When triclinic LiCa7Fe8Te8O48 [No. 1] (element: Fe) is calculated with PBEsol+U+V, the mean U by linear response is 7.16 eV, the mean V to the ligands by linear response is 1.14 eV and the d share of the valence-band top by PBEsol+U+V is 10 %.